| Formula | Space group | System | Functional | Remark | Result | expt. |
|---|---|---|---|---|---|---|
| Pt5 Sn2 | P4/mmm, no. 123 | nickel replacing platinum (12-fold site), 1 out of 20 | SevenNet-0 (machine-learned potential) | - | substitution energy 0.1 eV | - |
| Al1 Bi1 O6 Pb2 | Fm-3m, no. 225 | - | BLYP+D3(BJ) | - | volume 13 Å³/atom | - |
| Fe6 Ge4 Mg1 | R-3m, no. 166 | - | PBEsol | - | bulk modulus B 147 GPa | - |
| Co3 Si1 | P63/mmc, no. 194 | lithium replacing silicon, 25% Li substitution | revTPSS | - | DOS within ~0.4 eV of EF 1.132 states/eV per atom; spin polarization around the Fermi energy -64.67 %; total spin magnetic moment of the cell 15.4 μB; max. atomic spin moment ms 1.546 μB | - |
| Cd4 Hg1 S4 Se1 | P1, no. 1 | bismuth replacing sulfur (site 4 of 4), 1 out of 12 | DD-r²SCANH | doubtful: a hybrid seldom loses a moment, so this one has probably kept a false state from its start | computed largest energy gap near the Fermi level 0.656 eV; computed HOMO-LUMO energy gap ΔEHL 0.000 eV; total spin magnetic moment of the cell 0.000 μB; max. atomic spin moment ms 0.000 μB | - |
| Mo1 N2 W2 Zr1 (110) | P4mm, no. 99 | 8.5 Å slab | optPBE-vdW | doubtful: it includes the strain energy of another functional's geometry | surface energy per unit area 1.9 J/m^2 | - |
| Ag2 Rh1 Sr4 | - | slab model of the (110) surface, ~13 Å thick, indexed on the ordered crystal's axes | HSE06 | - | computed energy gap 0.0 eV | - |
| FeSi-type PdAl | - | magnesium replacing palladium, 6.25% Mg substitution | PBEsol+D3(BJ) | - | DOS within ~0.4 eV of EF 0.169 states/eV per atom | - |
| C1 Hf8 N4 | R-3m, no. 166 | arsenic replacing nitrogen (site 2 of 2), 1 out of 8 | OFR2 | - | DOS within ~0.4 eV of EF 0.436 states/eV per atom | - |
| Bi9 Ca1 La2 | P4/mmm, no. 123 | neutral missing bismuth atom (site 1 of 4), calculated in a cell of 24 atoms | HSE06 | - | DOS within ~0.4 eV of EF 0.511 states/eV per atom | - |
| Se | Pm-3m | (111) surface, 9.7 Å film | HSE06 | - | IP 6.3 eV | Se (P3121): ionisation energy = 6 eV (photoemission threshold) |
| Cd3HgS3Te | P1 | - | r²SCAN | - | volume 28 Å³/atom | - |
| Al1 Pt5 (10-10) | P-62m, no. 189 | 8.3 Å slab | r²SCAN | - | electron work function 5.3 eV | - |
| Nb3 Ta1 Ti1 | P-1, no. 2 | neutral missing titanium atom, calculated in a cell of 30 atoms | BEEF-vdW | - | DOS within ~0.4 eV of EF 1.430 states/eV per atom | - |
| Cu1 Ge1 Hf1 Si1 | P4/nmm, no. 129 | neutral hafnium interstitial, vs. pure elements, 32 atoms/cell | BEEF-vdW | doubtful: it includes the strain energy of another functional's geometry | formation energy 3.8 eV | - |
| CsScS2 | R3m | (11-20) surface, 9.6 Å film | LDA | doubtful: it includes the strain energy of another functional's geometry | surface energy per unit area 0.6 J/m^2 | - |